compound  symmetry  method  remark  E_mix (ref. ScGe3 and ScSn3, both P63/mmc) [meV atom⁻¹]
orthorhombic ordered ScSn2.5Ge0.5  Amm2, No. 38  r2SCAN meta-GGA  doubtful: the cell and its end members may not have kept one structure  -27.74